DFT results

monoclinic ordered Ga0.2Al0.8P0.8As0.2 [Cm] by MACE-MPA-0 (machine-learned potential) => cell volume per atom 21.2 Å³/atom
trigonal ordered Sc0.5Ga0.5N [P3m1], (11-20) facet, 10.1 Å thick film by PBEsol => CBM depth below vacuum 2.44 eV
MgZnSnO4 [Imma] by AM05 => electron band mass 0.21 m0
Ge3Si3N8 [Imm2], neutral N interstitial, 28-atom cell by PBE => calculated maximum gap around the Fermi energy 0.270 eV, calculated occupied-unoccupied gap 0.000 eV
MgAg2La, (110) film, thickness ≈ 10 Å, indices referred to the ordered cell by RPBE => work function φ 2.12 eV
rhombohedral ordered SnGe0.5Si1.5N4 [R3m] by PET-MAD-S 1.6 (machine-learned potential) => cell volume per atom 10.1 Å³/atom
monoclinic HfSiN2O [P21], substitutional In impurity at the Si site, 1/6 substitution by r²SCAN => substitution energy 5.76 eV
AgAl4 [R-3m], (10-11) surface, 5.0 Å film by vdW-DF2 => work function φ 4.18 eV